First-principles data

[HSE06 with r²SCAN's spin-orbit shift] vertical PtTeSe/PtSe2 heterostructure of monolayers: calculated Eg(PtSe2) = 1.74 eV, calculated Eg(PtTeSe) = 1.13 eV
[HSE06 with r²SCAN's spin-orbit shift] vertical Mg(OH)2/MoxW1−xSe2 (x = 0.25) heterostructure of monolayers: calculated Eg(Mo0.25W0.75Se2) = 1.74 eV, calculated Eg(Mg(OH)2) = 4.69 eV